Computed values

monoclinic Hf0.25Zr0.75O2, space group P21/c, doped with barium (3.12% of cation sites) and containing 1.56% compensating oxygen vacancies, stress-free, one quasi-random Zr24Hf7BaO63 cell
functional: r²SCAN+rVV10
remark: not checked against measurements
arithmetic mean of the Voigt and Reuss bulk moduli: 164 GPa
shear modulus (Voigt–Reuss–Hill average): 92 GPa